DFT results

With DFT (r2SCAN), we obtain for O trapped at a vacancy of C in Ta2C (space group P-3m1) (O next to 6 Ta) a smallest ħω of the three localized O modes in a rigid host lattice of 47 meV, an energy quantum of the second-highest of the three localised oxygen vibrations with the host held fixed of 50 meV and a vibrational quantum hν of O in a rigid host (stiffest of three modes) of 50 meV.
With DFT (r2SCAN), we obtain for O bound to the C vacancy in hexagonal titanium silicon carbide (space group P6₃/mmc) (O at a site neighboring 6 Ti) a smallest ħω of the three localized O modes in a rigid host lattice of 52 meV, an energy quantum of the second-highest of the three localised oxygen vibrations with the host held fixed of 56 meV and a vibrational quantum hν of O in a rigid host (stiffest of three modes) of 56 meV.